Simulation summary

formula	system	functional	remark	¹⁷O C_Q [MHz]
low-density a-InGaZnO₄ model with ρ = 5.53 g·cm⁻³	O atom (bonded to 1 Ga and 2 Zn at 1.80 to 1.97 Å), non-defective cell, melt-quench realization 1	LAK on r²SCAN geometries	such values missed their lab check; a learned potential made the glass; the sign means little, as η is near 1	-4.12